Calculated properties

wurtzite BeO containing 16.7 at.% magnesium relative to total cations, stress-free, Be40Mg8O48 SQS supercell, one configuration, monodomain by r²SCAN (remark: not checked against measurements) → piezoelectric constant e33 0.96 C/m², piezoelectric constant e31 -0.39 C/m², piezoelectric constant e15 -0.13 C/m², piezoelectric constant e31,f of a clamped film -0.69 C/m²
(OH + H)/Ge(100)-(2×1) with one pair on every dimer and all pairs oriented alike along the row, band of the rock of CH3 bonded to N (the higher in wavenumber of 2 such; 3 modes per cell) at the reacting site after the step O-H* + Hf(NEtMe)4 → O-Hf(NEtMe)3* + HNEtMe, A_cell = 1.3 nm² by rev-vdW-DF2 (remark: the product may have lower forms) → harmonic wavenumber (intensity-weighted mean) 1209 cm-1
gaseous Ir(chd), name: (1,3-cyclohexadiene)iridium by ωB97M-V//ωB97X-D3(BJ) → Ir 5d share of the extra electron's orbital in the relaxed anion 51 %, C 2p share of the extra electron's orbital in the relaxed anion 35 %, share of the extra electron's orbital in the relaxed anion that lies outside the free atoms' occupied shells 12 %, root-mean-square radius of the extra electron's orbital in the relaxed anion 1.9 Å
the aqueous cleavage of the Si-As bond of SiH2(OH)-AsH2 (a cluster model of arsenic-doped silicon) by OH⁻, 3 further explicit waters, etchant at 1 mol/L, associative path by ωB97M-V/SMD//B3LYP-D4 (remark: this method missed its lab check) → electronic energy of the reactant complex relative to the separated reactants -74.3 kJ/mol, electronic energy of the first transition state relative to the separated reactants (Si-O forms and H transfer) -25.6 kJ/mol, electronic energy of the first intermediate relative to the separated reactants (adduct) -69.0 kJ/mol, electronic energy of the second transition state relative to the separated reactants (Si-As breaks) -68.1 kJ/mol, electronic energy of the second intermediate relative to the separated reactants (with the bond broken and a new group on the center) -99.3 kJ/mol, electronic energy of the third transition state relative to the separated reactants (H transfer) -73.9 kJ/mol
gas-phase dissociative electron attachment e⁻ + Zn(OtBu) → Zn + OtBu⁻ by CCSD(T)//ωB97X-D3(BJ) (remark: not checked against measurements) → thermochemical threshold energy at 0 K -0.40 eV
hydroxylated monoclinic ZrO2(-111), with 4.5 bridging OH per nm², reaction Ru(tmm)(CO)3 → Ru(tmm)(CO)2* + CO (Ru(tmm)(CO)3 = tricarbonyl(trimethylenemethane)ruthenium) at a full inhibitor layer of acetic acid (bound by AcOH + OH* → C2H3O2* + H2O; 4.5 per nm²), 1.33 nm² cell, gas at 10 Pa by transition-state theory on HSE06-D3(BJ)//r2SCAN+rVV10 (remark: not checked against measurements; from a constrained structure, not a true saddle; with estimated vibrations) → log10 of the rate constant of the reaction from the adsorbed state in s⁻¹ (250 °C) -22.4
dimer-reconstructed Si(100)-(2×1) surface with each dimer atom capped by one F, etch step F2(g) → F (on a further Si and a further Si) + F (on its neighbour Si), with the surface's Si-Si parted (the first reaction of F2 near the Ge-Si dimer bond of (*Si)2(*SiF)GeF; Ge in place of the reacting Si atom), A = 1.18 nm² per surface cell by RPBE//r2SCAN+rVV10 (remark: r2SCAN+rVV10 missed its lab check on barriers; another bond may react more easily) → activation barrier (from the adsorbed state) 0.10 eV, transition-state energy (relative to the separated reactants) 0.35 eV, reverse barrier 5.22 eV, overall barrier (largest rise from any state to a later one) 0.35 eV
gaseous P(NMe2)⁻, doublet, anion of: (dimethylamido)phosphorus by ωB97X-D3(BJ) → P-N distance 1.738 Å